Simulation summary

formula; symmetry; method; remark; MgCd₄S₃Se₂–MgCd₄S₃Te₂ mixing energy (R3m endmembers as reference) [meV/atom]
Mg2Cd8S6Te3Se; Pm; revM06; doubtful: it includes the strain energy of another functional's geometry; 5.121